Calculated properties

r²SCAN run on Cl substituting for Al at the Σ5 (310)[001] symmetric tilt grain boundary in L12 Al3Sc, one solute atom per 1.06 nm² (remark: not checked against measurements) finished: segregation energy at the most stable site, relative to a substitutional site in bulk Al3Sc (negative = favorable segregation) = -2.08 eV